Simulation summary

compound, space group, functional, interband imaginary permittivity ε″ at 3 eV, interband imaginary permittivity ε″ at 5 eV
Sr2MgPd3Sn4, "P-4m2, #115", r2SCAN, 6.6, 5.5